Simulation summary

Zr9S2 [I4_1/amd] by r2SCAN => ρλ figure of merit along the worst transport axis 40.4 ×10⁻¹⁶ Ω m²